Na2Cu(C3H2O3N3)4·6H2O in P-1 | r2SCAN+rVV10 | volume 8.9 Å3/atom
ordered Hf0.5Ti2.5C2 in C2/m, (100) surface plane | r2SCAN | adsorption energy of the undissociated H2O molecule with the r²SCAN meta-GGA -0.74 eV
RbW2O6 in R3m, (10-11) surface plane | r2SCAN | surface energy 0.67 J/m^2
Ce2Co12P7 in P-6, (12-31) surface | r2SCAN (remark: on the CoP2 side of (12−31), next to Co) | dissociative chemisorption energy of H2 with fragments on neighbouring sites at the r²SCAN level -0.43 eV